Computed values

triclinic La₅C₂Cl₉ (P1̄) | r2SCAN | bulk modulus: 38 GPa
monoclinic Cu₆ZnGa₃ (P2₁/m) | r2SCAN | bulk modulus: 134 GPa
Pt15GeB16 (Cm) | r2SCAN | bulk modulus: 184 GPa
orthorhombic PbDyCuSe₃ (Pnma) | r2SCAN | bulk modulus: 52 GPa